Calculated properties

180-degree domain wall lying in (010) in ferroelectric Pca21 Hf₀.₅Zr₀.₅O₂, with the tetragonal pattern reversed and the polar layers in register, which is locally Pbca, cations ordered in planes that alternate along c, at +1% biaxial strain across the polar axis
functional: HSE06 on r²SCAN+rVV10 geometries
remark: not checked against measurements
wall energy: 12 mJ/m²